Simulation summary

the study of a defect (r2SCAN, against HSE06's band edges, with one trapped carrier's self-interaction removed) run on Rb3TlNb4N8 (P212121), Zr on Nb's site finished: acceptor PL peak energy = 2.01 eV